Computed values

Calculations on a 2D slab of Sn$_2$Ge$_2$Se$_5$S$_3$ (biaxial strain ε$_∥$ = +2.4%) with PBEsol (remark: doubtful) yield an ionization potential of 6.23 eV.